Compound  System  Theory  Remark  Core-level F 1s binding energy (from the vacuum level of the adsorbate-free surface, calibrated to one measured line) [eV]
hydroxyl-terminated monoclinic HfO₂ (1̄11) (terminal OH: 2.3 nm⁻², bridging OH: 2.3 nm⁻², H₂O: 2.3 nm⁻²)  F atom (bonded to Hf of the surface; accepting an H bond from O) of reacted NF3 (split into FNO (with O from the slab, with no bond to the surface) and 2 × F (on Hf)), coverage 0.76 × 10¹⁴ cm⁻²  PBEsol ΔSCF on r2SCAN+rVV10 geometries  its lab check passed, but had no case like this; other products may be lower  689.11